Computed values

Within r2SCAN+rVV10, a single Cu adatom on Co_1ML/Cu(100) (pseudomorphic) (remark: not checked against measurements; the program warned about an electronic state; the added element's arrangement is assumed) is found to have an energy barrier for the exchange mechanism with a surface atom of 0.849 eV.
a single Mo adatom on one layer of pseudomorphic Cu on Rh(111) was studied in r2SCAN+rVV10 (remark: not checked against measurements; the adatom is metastable, as it's lower once it enters or rearranges the surface; it may sink or react before it hops; it's partly embedded in the top layer; the program warned about an electronic state; the slab's magnetism may be an artefact; the added element's arrangement is assumed), where its energy barrier for the exchange mechanism with a surface atom equals 0.112 eV.
a single Mo atom adsorbed on Al(100) was studied in GGA-PBEsol (remark: the same calculation in r2SCAN+rVV10 missed its lab check on barriers; the adatom is metastable, as it's lower once it enters or rearranges the surface; functionals disagree on its spin), where its energy barrier for the exchange mechanism with a surface atom equals 0.097 eV.
Within r2SCAN+rVV10, a single Cu adatom on the W(110) surface whose outermost layer is one-quarter Bi (remark: not checked against measurements; the adatom is metastable, as it's lower once it enters or rearranges the surface; probably depends on the cell's size; the added element's arrangement is assumed) is found to have an energy barrier for the exchange mechanism with a surface atom of 0.827 eV.